{"formula": "Cu2CdSiS2Se2", "sg": "Fmm2", "case": "Cl substituting for Se, 1 in 8", "xc": "hybrid DFT (HSE06)", "energy of substitution [eV]": 1.42}
{"formula": "Pb4SnSe4Te(11-20) surface", "sg": "No. 166", "case": "4.3-Å-thick slab", "xc": "DFT (PBEsol)", "surface energy γ [J/m^2]": 0.26}
{"formula": "Zr2Ti2GeSi", "sg": "No. 99", "case": "neutral Ar interstitial defect, 24 atoms per supercell, pure elements as reference", "xc": "DFT (r2SCAN)", "defect formation energy [eV]": 7.34}
{"formula": "stibnite (antimony sulfide)", "case": "2D slab, 2L", "xc": "rev-vdW-DF2", "conduction band minimum below the vacuum level [eV]": 4.39}